Simulation summary

* PbZrO3 (lead zirconate) (Pnma, No. 62): SevenNet-l3i5 (machine-learned potential) ΔE relative to Amm2 1.22 meV/atom
* Mg3SeTe2 (Imm2, No. 44), +1.5% (010) biaxial strain: LDA frequency of the lowest Γ-point optical mode (negative values denote imaginary frequencies) 51.42 cm^-1
* AlB3As4 (Imm2, No. 44): rev-vdW-DF2 cell volume per atom 16 Å^3/atom
* LiTiO2 (P4/mmm, No. 123): GGA-PBEsol compression modulus 210 GPa